Calculated properties

## HgZn5Te6 [Cm, No. 8], (010) surface plane, film thickness 19.5 Å
PBEsol+D3 results
ionisation energy: 5.1 eV

## Al4Ga2Se3S3, sheet
PBE results
ionisation energy: 6.0 eV

## Ti2N2O [Cc], (010) surface, 7.7 Å film
PBE results
ionisation energy: 6.3 eV

## In5P4As [Imm2, No. 44], (100) surface plane, film thickness 8.5 Å
r²SCAN results
ionisation energy: 5.4 eV

## MoSSe [P63mc], sheet, 1 layer
AM05 results
remark: doubtful
ionisation energy: 5.2 eV

## Bi2Br3I3 [Cm, No. 8], sheet, layer count 1
PBE+D3(BJ) results
remark: doubtful
ionisation energy: 6.6 eV

## IrSi [P2_13, No. 198], (001) surface plane, film thickness 4.7 Å
LDA results
ionisation energy: 5.1 eV

## Mg4H2O5 [P-3m1], sheet, 2 layers
r²SCAN+rVV10 results
ionisation energy: 3.9 eV